Calculated properties

r²SCAN+rVV10 with HSE06 band edges gives a vertical PtTeSe/Sb2Te3 heterostructure of monolayers (remark: this method failed a lab check: barrier for holes) a hole barrier from the lower sheet into the upper of 0.319 eV. r²SCAN+rVV10 with HSE06 band edges predicts that a vertical MoO3/HfNBr heterostructure of monolayers (remark: unreliable, as it has next to no gap; this method failed a lab check: barrier for holes) has a hole barrier from the lower sheet into the upper of 2.163 eV.